Computed values

CuTe₂Ti₆ (10-10) surface (P-62m, #189), 12.2 Å thick film by r2SCAN+SOC (remark: doubtful: it includes the strain energy of another functional's geometry) -> surface formation energy 1.41 J m⁻²
Sr2VPO7 (Cm), La substituting for Sr, 1 in 6 by DFT-r2SCAN -> net spin magnetization integrated over the cell 1 μ_B, highest spin magnetic moment among all atomic sites 0.450 μ_B
HfPdZn₄ (P6/mmm, #191), Nᵢ⁰ center, 36 atoms per supercell by DFT-PBEsol -> electronic density of states near the Fermi level (within about 0.4 eV) 0.327 states/eV per atom
La₄O (Pm-3m, #221), F_O center, 12.5% F-doped by DFT-r2SCAN (remark: doubtful) -> electronic density of states near the Fermi level (within about 0.4 eV) 1.042 states/eV per atom